Computed values

When rutile GeO2 (P42/mnm) (+0.8% uniaxial strain along [001]) is calculated with rSCAN, the calculated E_gap is 2.2 eV. In the lab, unstrained GeO2 (rutile, P42/mnm) shows an optical gap of 5.35 eV (direct-allowed transition).
We ran HSEsol on Ru₂FePd₅ (#139) (remark: not the ground state) and found that its calculated E_gap is 0.0 eV.
We ran r2SCAN meta-GGA on Ga₃NP₂ (#44) (+1.6% (001) biaxial strain, out-of-plane dimension fixed) and found that its calculated E_gap is 0.6 eV.
We ran DFT-LDA on Rb₂Na₂TiTe₄ (#21) and found that its calculated E_gap is 1.2 eV.
When Pb2Fe2OS2F2 (I4/mmm) (-2% biaxial strain in the (001) plane) is calculated with HSE06 hybrid DFT (remark: doubtful), the calculated E_gap is 1.5 eV.
When Y₂C (#63) is calculated with HSE06 hybrid DFT, the calculated E_gap is 0.0 eV. As measured, Y2C (R-3m) has a band gap of 0 eV (metallic, no gap).
When Ra3SrSe4 (Cmmm) is calculated with HSE06 hybrid DFT, the calculated E_gap is 3.0 eV.
When ordered Cd₀.₇₅Zn₀.₂₅Te (#38) is calculated with M08-HX, the calculated E_gap is 4.0 eV.